First-principles data

| compound | space group | system | theory | remark | result | experiment |
|---|---|---|---|---|---|---|
| CsCl-type CaPd | Pm-3m, no. 221 | - | r2SCAN meta-GGA | - | cell length a 3.504 Å | a = 3.518 Å (cP2) |
| a rearranged form of bare β-Ga2O3(010), after adsorbing 2.9 HF per nm² | - | 1.37 nm² cell | HSE06//r2SCAN+rVV10 | a rebuilt layer, which a real surface needn't reach | change in the vacuum level from the unmodified surface, with potentials aligned deep in the slab -1.38 eV | - |
| polar orthorhombic (Pca21) Hf0.5Zr0.5O2 with Sc on 6.25% of the cation sites and compensating vacancies on 1.56% of the O sites | - | (111) film at +2% biaxial strain, one quasi-random Hf15Zr15Sc2O63 cell, uniform polarization reversal with oxygen crossing the cation planes, through Pbcm | GGA-PBEsol | the same calculation in r2SCAN+rVV10 missed its lab check; real films switch at far lower fields | intrinsic coercive field from the maximum slope of the switching path, forward 17.4 MV/cm; backward-switching intrinsic Ec, from the steepest gradient of the energy–polarization path 17.6 MV/cm | - |
| amorphous 1:3:2 indium-gallium-zinc oxide | - | O atom (bonded to 1 In, 1 Ga and 2 Zn; 2.96 Å from the defect) at interstitial H (charge +1; as a hydroxyl; nearest metals Zn at 2.5 Å, In at 2.7 Å, Zn at 2.8 Å, Ga at 3.0 Å and Zn at 3.0 Å) | r2SCAN meta-GGA | not checked against measurements; a learned potential made the glass; without the cell's charged background, about 0.2 eV higher per unit of positive charge; with the core hole its sign may differ | O 1s binding energy shift in the initial-state approximation, relative to the O mean in the pristine film 0.54 eV; ΔEB(O 1s, initial state) with respect to the same site in the defect-free cell -0.05 eV | - |
| amorphous 3:1:2 indium-gallium-zinc oxide | - | H atom (neighbours Zn at 1.90 Å (which has 4 O), In at 2.08 Å (5 O), In at 2.44 Å (5 O); nearest O at 2.27 and 2.30 Å) with the most spin in its sphere at interstitial H (charge 0; as H on metal; nearest metals Zn at 1.9 Å, In at 2.1 Å, In at 2.4 Å, Zn at 2.8 Å and In at 3.3 Å) | LAK on r2SCAN geometries | a learned potential made the glass; the structure isn't a minimum in HSE06; this form is never the stable one in HSE06 | isotropic part of the ¹H hyperfine tensor 736 MHz; smallest-magnitude principal value of the ¹H hyperfine tensor 733 MHz; intermediate-magnitude principal value of the ¹H hyperfine tensor 737 MHz; largest-magnitude principal value of the ¹H hyperfine tensor 739 MHz | - |
| reactant complex of the gas-phase ligand exchange Ir(acac)(cod) + AlH3 → IrH(cod) + AlH2(acac) | - | singlet; acac: acetylacetonate, cod: 1,5-cyclooctadiene | ωB97X-D3(BJ) | - | Al-O bond distance (bond that forms during the reaction) 3.16 Å; Al-O MBO (bond formed on reaction) 0.00 | - |
| H interstitial near the SiO2/4H-SiC(1-100) interface | - | 0.9 Å into the amorphous SiO2 from interface 1, bonded to 1 O at charge +1, bonded to 1 O at charge -1, Fermi level at the VBM of 4H-SiC, against H2 molecules | HSE06 hybrid DFT | one site in one model; the H stays a proton, with its electrons on the stack's own atoms; not checked against measurements | ΔHf (q = 0) 0.42 eV; ΔHf (q = -1) 2.08 eV | - |
| tungsten silicide WSi2 | I4/mmm, no. 139 | C11b structure, (110)[1-11] shear superimposed on a constant hydrostatic tensile stress of 2 GPa, other stress components relaxed, stress and strain relative to the hydrostatic state | r2SCAN meta-GGA | - | W-Si bond length (most elongated bond of this type) under a shear strain of 0% 2.617 Å; W-Si bond length (most elongated bond of this type) under a shear strain of 1.4% 2.629 Å; W-Si bond length (most elongated bond of this type) under a shear strain of 3.5% 2.649 Å; W-Si bond length (most elongated bond of this type) under a shear strain of 7% 2.685 Å; W-Si bond length (most elongated bond of this type) under a shear strain of 10.5% 2.728 Å; W-Si bond length (most elongated bond of this type) under a shear strain of 14% 2.778 Å | - |
| clean Mo(110) | - | reaction MoCl5 → MoCl4* + Cl* at a full inhibitor layer of butylamine (bound by BuNH2 → C4H10N* + ½ H2; 5.9 per nm²), less one molecule per cell,, A = 1.54 nm², P = 10 Pa | transition-state theory on r2SCAN+rVV10 | not checked against measurements; from a constrained structure, not a true saddle; other bonds change too; the adsorbed precursor is ionized, so this holds only at about one per cell; the rate leaves out the wait in a deeper state, so may be far too fast; the top may be a constrained point on the way into the layer; with estimated vibrations | common logarithm of the net per-site reaction rate in s⁻¹ at 250 °C, competition from other reactions ignored 4.1; common logarithm of the net per-site reaction rate in s⁻¹ at 400 °C, competition from other reactions ignored 4.1; common logarithm of the net per-site reaction rate in s⁻¹ at 550 °C, competition from other reactions ignored 4.0 | - |
| MoN adsorbed on Mo/N-terminated β-Mo2N(001) | - | - | r2SCAN+rVV10//rev-vdW-DF2 | the same calculation in rev-vdW-DF2 missed its lab check | E_f [reference phases: Mo(s), NH3(g), H2(g)] 1.53 eV | - |
| non-crystalline Si3N4 with surface concentrations [NH2] = 4.3 nm⁻² and [NH] = 4.3 nm⁻² | - | etch step (*N)3Si(NH2) + H2O(g) → (*N)3Si(OH) + NH3(g) (H2O replacing NH2), reacting Si initially has N nearest neighbors at 1.73, 1.73, 1.79 and 1.79 Å and loses its bond to the one at 1.73 Å, 1.16 nm² cell | r2SCAN+rVV10 | its edge-sharing tetrahedra may be unusually reactive; one patch of a glass that a learned potential made; one site of one small amorphous model; the surface is metastable, as it has a lower form | E_HOMO − E_vac of the slab (after the step, any gaseous product desorbed) -4.66 eV; E_LUMO of the reacted slab (E_vac = 0, any gas product removed) -0.86 eV; Δμ per cell along the outward normal (final minus initial surface, any gaseous product removed) -0.08 e Å | - |
| decomposition of adsorbed Ti(HI)NI to adsorbed TiNI and adsorbed HI on N/Ti-terminated TiN(100) | - | - | r2SCAN+rVV10//rev-vdW-DF2 | the same calculation in rev-vdW-DF2 missed its lab check | activation energy from the adsorbed reactant 0.36 eV | - |
| Hf(CH3NCH2)(N(CH3)2)3(ads) on HfN(100) with Hf/N surface termination | - | - | RPBE//rev-vdW-DF2 | the same calculation in rev-vdW-DF2 missed its lab check; the program warned about an electronic state | ΔEf [Hf(s), CH4(g), NH3(g), H2(g) reference] 7.07 eV | - |
| reaction between the adsorbates Ti(N(CH3)2)2Cl2 and AlI3 that leaves Ti(N(CH3)2)2Cl and AlClI3 bound to the aluminum-terminated (110) face of Al3Ti | - | - | r2SCAN+rVV10//rev-vdW-DF2 | the same calculation in rev-vdW-DF2 missed its lab check; may include the slab's own magnetism; the program warned about an electronic state; only an estimate, as no saddle converged; further bonds break past the saddle | activation barrier with respect to the separately adsorbed reactants 1.48 eV | - |
| low-density amorphous InGaZnO4 (5.24 g/cm³) with an O vacancy | - | S1 (168-atom structural model) | HSE06 (relaxed in HSE06) + transition-state theory with r2SCAN prefactors | a learned potential made the glass; not checked against measurements; corrected for the glass's own relaxation | Ea of defect diffusion in charge state +2, 100–400 °C 1.33 eV; log10 of the pre-exponential factor of the diffusion coefficient in cm²/s, q = +2, from 100 to 400 °C -2.1 | - |
| intermediate of the gas-phase ligand exchange Ru(EtCp)2 + AlCl3 → Ru(EtCp)Cl + Al(EtCp)Cl2 | - | on the singlet surface, new bonds made with the old ones still present | PW6B95-D3(BJ)//ωB97X-D3(BJ) | not checked against measurements | ΔH(298 K) relative to separated reactants 37.7 kJ mol⁻¹ | - |
| amorphous HfO2 surface with an OH density of 6.7 nm⁻² | - | tetrakis(dimethylamido)molybdenum adsorbed, A = 1.19 nm² per cell | r2SCAN+rVV10 | not checked against measurements; a structure isn't fully relaxed; one patch of a glass that a learned potential made | non-dissociative adsorption energy (negative if bound) -1.51 eV | - |
| I4/mmm Pt2Si(112) with a flat, clean surface | - | primitive surface cell | r2SCAN meta-GGA | - | relaxation of the surface layer spacing d12 (positive if it expands) -3.0 % | - |
| Si(111), with one Br on each top Si atom | - | etch step (*Si)2SiBr2 + HBr(g) → (*Si)SiBr3 + *SiH (HBr breaking the Si-Si back bond; once the site has reacted with 1 HBr), 1.15 nm² cell | rev-vdW-DF2//r2SCAN+rVV10 | r2SCAN+rVV10 missed its lab check on barriers; a barrierless path may exist; a higher saddle may lie on the way; includes the strain of a crowded layer; other bonds change too; the saddle covers only a later part of the step | forward activation barrier starting from the adsorbed reactant 0.14 eV; transition-state energy relative to the separated reactants -0.09 eV; largest cumulative energy rise between any state and a later one on the reaction pathway 0.14 eV | - |
| aqueous oxidation of the Si-Si bond of Si(BH3⁻)(SiH3)(OH)-SiH3 (a cluster model of silicon with boron) by peracetic acid | - | microsolvated by 3 additional waters, 1 mol/L etchant, concerted oxidation | B3LYP-D4/C-PCM | this method missed its lab check | Gibbs free energy increase at 25 °C between the two points that define the ωB97M-V barrier 86.1 kJ mol⁻¹ | - |
| dried amorphous SiO2, with strained, exposed Si and 1.4 free OH per nm² | - | (tert-butyl)phosphine adsorbed, 1.45 nm² cell | transition-state theory on rev-vdW-DF2//r2SCAN+rVV10 | not checked against measurements; one patch of a glass that a learned potential made; the slab has a lower form | Arrhenius activation energy for molecular desorption (250 °C) 1.04 eV; log10 of the first-order rate constant for molecular desorption in s⁻¹ at 150 °C 5.0; log10 of the first-order rate constant for molecular desorption in s⁻¹ at 250 °C 7.4; log10 of the first-order rate constant for molecular desorption in s⁻¹ at 350 °C 9.0; log10 of the first-order rate constant for molecular desorption in s⁻¹ at 450 °C 10.1 | - |
| reaction (1/2) Ga2Br6(cr) → GaBr3(g) | - | crystal of discrete molecules packed in P21/c, 2 f.u. in the primitive cell | PBE0-D4//rev-vdW-DF2 | the same calculation in rev-vdW-DF2 missed its lab check on differences between like compounds | electronic sublimation energy (no vibrational corrections) 107.4 kJ mol⁻¹; enthalpy change on sublimation at 298 K 102.5 kJ mol⁻¹ | - |
| the reaction SiF3CH3* → SiF2CH3* + F* on Ni/Si-terminated NiSi(111) | - | - | harmonic transition-state theory on rev-vdW-DF2 | this method missed its lab check on barriers | log10 of the forward rate constant in s⁻¹ at 200 °C 2.6; log10 of the forward rate constant in s⁻¹ at 300 °C 4.1; log10 of the forward rate constant in s⁻¹ at 400 °C 5.2; lg(k_rev/s⁻¹) at 300 °C, site-normalised, unit coverages -2.8; log10 of the probability of reaction per surface impingement from the gas at 300 °C -8.9 | - |
| isolated neutral Co–La atom pair | - | lowest unrestricted SCF solution located | scalar-relativistic r2SCAN | - | ⟨S²⟩(R = 1.3 Å) 0.17; ⟨S²⟩(R = 1.4 Å) 0.25; ⟨S²⟩(R = 1.5 Å) 0.29; ⟨S²⟩(R = 1.6 Å) 0.28; ⟨S²⟩(R = 1.8 Å) 0.18; ⟨S²⟩(R = 2 Å) 0.09 | - |